Calculated properties

DFT-r2SCAN predicts that tetragonal scandium tantalum carbide (ScTaC2) (I4_1/amd) has an E_f of -0.81 eV/atom. DFT-PBEsol predicts that Hf6Ta3Sn4C6 (P-3m1) has an electrical resistivity of a square nanowire 8 nm wide at 300 K of 32.3 uOhm cm. r2SCAN+U+rVV10 predicts that CsMoReO7 (Cmc21) has an E_f of -1.99 eV/atom. r2SCAN+rVV10 predicts that CsSeS (C2/c) has a mass density of 3.71 g cm⁻³, a decomposition energy (negative if stable) of 62 meV per atom and a cohesive energy of the solid of 3.00 eV/atom. r2SCAN+rVV10 gives orthorhombic CsAgZrTe2S (Cmcm) a magnetic moment per atom of 0.00 μ_B/atom. DFT-r2SCAN gives a (1 0 0) slab of orthorhombic YNiSn3 intermetallic (Cmmm) (treated as non-magnetic) a vacuum work function of 4.26 eV. DFT-r2SCAN gives monoclinic Zr9C6As4 (C2/m) a mass density of 6.45 g cm⁻³, a decomposition energy (negative if stable) of 96 meV per atom, a cohesive energy of the solid of 6.70 eV/atom and a density of states at the Fermi level of 0.27 per eV per atom. DFT-r2SCAN gives cubic zirconium titanium nitride (Zr2Ti6N7) (Fm-3m) a magnetic moment per atom of 0.00 μ_B/atom. DFT-r2SCAN predicts that trigonal MgMn2GaSiTe6 (P31c) has a rigidity modulus of 19 GPa and a modulus of elasticity in tension of 49 GPa. DFT-r2SCAN gives a (1 0 0) slab of orthorhombic copper thorium titanium oxide (Cu2ThTi2O7) (Cmcm) a VBM depth below vacuum of 5.32 eV. DFT-HSE06 predicts that tetragonal NaLiAc2O2Te2 (P4/nmm) has a calculated band gap of 3.15 eV. r2SCANh predicts that tetragonal Cu4Mg8Al3GeSe16 (P-42m) has a calculated band gap of 0.82 eV. DFT-r2SCAN predicts that tetragonal KTi6Ru6Al2Bi2 (P-4m2) has an E_f of -0.66 eV/atom. HSE06+D3 predicts that chalcopyrite MgGeP2 has an E_f of -0.37 eV/atom. HSE06 with spin-orbit coupling where it matters, averaged at 300 K, over all directions gives cubic Ga8SbAs7 (F-43m) an average hole effective mass (HSE06) of 0.36 mₑ. DFT-r2SCAN gives tetragonal Sr23Si8XeO40 (P4) a mass density of 4.81 g cm⁻³, a decomposition energy (negative if stable) of 49 meV per atom and a cohesive energy of the solid of 5.77 eV/atom. r2SCAN+rVV10 predicts that hexagonal cesium scandium telluride (CsSc16Te20) (P-6m2) (remark: metallic, and in good metals electrons carry most of the heat) has a Debye-averaged speed of sound of 1.62 km s⁻¹, a maximum sound velocity over all directions of 3.68 km s⁻¹, a min. single-crystal sound speed (all directions) of 1.02 km s⁻¹, a characteristic acoustic impedance of the polycrystalline material of 13.9 MRayl and a Cahill's glass limit of the phonon thermal conductivity at 300 K of 0.33 W/(m K). DFT-r2SCAN gives rhombohedral PdHf8As4Te8 (R-3m) a rigidity modulus of 31 GPa and a modulus of elasticity in tension of 79 GPa. DFT-r2SCAN gives corundum-type In2O3 a mass density of 7.22 g cm⁻³, a decomposition energy (negative if stable) of 21 meV per atom and a cohesive energy of the solid of 4.47 eV/atom. Experimentally, In2O3 (R-3c) has a density of 7.3115 g/cm³ (α, corundum). Experimentally, In2O3 (Ia-3) has a cohesive energy of 4.46 eV per atom (heats of formation). r2SCAN+rVV10 predicts that orthorhombic lithium titanium oxide (Li4TiO4) (Cmcm) has an E_f of -2.61 eV/atom. DFT-r2SCAN gives W7Mn5Zn2Si22 (P4/mmm) a magnetic moment per atom of 0.00 μ_B/atom. DFT-r2SCAN predicts that MnFeSi (P3m1) (remark: the magnetic order is undecided) has a magnetic moment per atom of 0.33 μ_B/atom. DFT-r2SCAN gives monoclinic Co3Ni2Pt intermetallic (C2) a magnetic moment per atom of 1.26 μ_B/atom. HSE06+D3 gives InSCl (R3m) a magnetic moment per atom of 0.00 μ_B/atom. r2SCAN+rVV10 gives rhombohedral HfGeSe3 (R-3) a V/N of 24.8 Å³/atom. RPBE gives a (0 0 1) slab of triclinic barium gallium oxide (Ba32Ga12O) (P1) (remark: on the first side of (001), next to Ba and Ga) a dissociative chemisorption energy of N2 with fragments on neighbouring sites at the RPBE level of -1.71 eV. r2SCAN+rVV10 predicts that rock-salt ScBi (Fm-3m) has a compression modulus of 66 GPa. DFT-HSE06 predicts that CaLuAlO4 (Pnma) has a calculated band gap of 5.63 eV. DFT-r2SCAN predicts that Zn2(NH2)F3 (Cmcm) has a magnetic moment per atom of 0.00 μ_B/atom. DFT-r2SCAN gives LiNi3Sn2 (Pnnm) a mass density of 8.23 g cm⁻³, a decomposition energy (negative if stable) of 42 meV per atom, a cohesive energy of the solid of 3.88 eV/atom and a density of states at the Fermi level of 0.31 per eV per atom. DFT-r2SCAN predicts that a (0001) slab of hexagonal platinum germanide (Pt2Ge) (P6_3/mmc) has a surface energy per unit area of 1.19 J/m². DFT-r2SCAN predicts that hexagonal radium oxide (RaO) (P6_3/mmc) has a V/N of 27.4 Å³/atom.